1. regular Zn-O bond near the a-SiO2/a-InGaZnO4 interface, 0.6 Å into the amorphous SiO2 from interface 1, total charge 0, reaction: Zn-O + HCl → Zn-Cl + H-O: r²SCAN (remark: one path at one site in one model; only H's modes are counted, with one too many at the saddle; not checked against measurements) ZPE correction to the forward barrier (H) 0.056 eV, ZPE(TS) − ZPE(initial state), D isotope 0.040 eV, ΔZPE of the reverse barrier with hydrogen -0.038 eV, ΔZPE‡_rev (D) -0.027 eV, reaction-energy shift from zero-point motion for ¹H 0.094 eV, zero-point vibrational energy (ZPVE) correction to the energy of reaction, deuterium case 0.066 eV